Calculated properties

| Compound | Symmetry | Method | Formation enthalpy [eV/atom] |
|---|---|---|---|
| Ag3Te2Cl2 | C2/m | r2SCAN+rVV10 | -0.37 |
| K<sub>2</sub>AuOH | P2<sub>1</sub>/m | r²SCAN | -0.97 |
| RaWN3 | C2/m | r²SCAN | -0.71 |
| K<sub>3</sub>TaCl<sub>2</sub>F<sub>6</sub> | P-3m1 | r²SCAN | -3.06 |
| Au<sub>2</sub>InTe<sub>4</sub> | I4<sub>1</sub>/amd | r2SCAN+rVV10 | -0.10 |
| LaScS<sub>2</sub> | R-3m | r²SCAN | -2.24 |
| Ag<sub>4</sub>FeF<sub>8</sub> | C2/m | r2SCAN+U | -1.60 |
| C15H15N3O2S | P-1 | r2SCAN+rVV10 | -0.10 |